DFT results

When Al2PdIr2FeTi2 (space group P-4m2) is calculated with DFT (PBEsol), the incompressibility is 217 GPa.
When CClN (space group I4mm) (at 2 GPa) is calculated with PBEsol+D3(BJ), the calculated electronic band gap is 5.25 eV.
When Mg3Y2Co2 (space group C2/m) (+4.5% biaxial strain in the (010) plane) is calculated with r2SCAN meta-GGA, the volume per atom is 21.2 Å^3/atom.
We ran PET-OMat-S (machine-learned potential) on Co2ZrSi2 (cobalt zirconium silicide) (space group I4/mmm) (-1% uniaxial strain along [100]) and found that its volume per atom is 13.5 Å^3/atom.
When intermetallic In2Bi (space group Fm-3m) is calculated with PET-OMat-S (machine-learned potential), the formation energy is 0.05 eV atom⁻¹.
When Li2PbSi (space group F-43m) is calculated with WC, the formation energy is -0.01 eV atom⁻¹.
We ran DFT (PBEsol) on BeAg2SnTe4 (space group Ama2) and found that its volume per atom is 29.6 Å^3/atom.
We ran HSE06 hybrid DFT on Ga2Al2NP3 (space group P3m1) (-1.5% uniaxial strain along [0001]) and found that its unit-cell edge length a is 3.683 Å, its unit-cell parameter c is 11.95 Å, its mass density is 3.552 g/cc, its ⟨dNN⟩ is 2.188 Å, its minimum first-shell coordination distance d_min of P is 2.288 Å and its maximum distance from P to its first-shell neighbors is 2.349 Å.
When intermetallic Pd2CuSn (space group P4/mmm) is calculated with optB88-vdW, the volume per atom is 16.3 Å^3/atom.
We ran SevenNet-l3i5 (machine-learned potential) on intermetallic Ru3PtNiAl5 (space group P4mm) and found that its C44 is 35.48 GPa, its VRH Poisson's ratio is 0.383, its longitudinal sound velocity vl (polycrystalline) is 5.365 km s⁻¹, its polycrystalline shear wave velocity is 2.339 km s⁻¹ and its θD from elastic constants is 329.8 K.
We ran PET-OMAD-S (machine-learned potential) on Ag4TeO5 (space group I4/m) (remark: without LO-TO splitting) and found that its maximum zone-center phonon frequency (no LO-TO splitting) is 647 cm^-1.
When CdScPdNi (space group F-43m) is calculated with WC, the incompressibility is 140 GPa.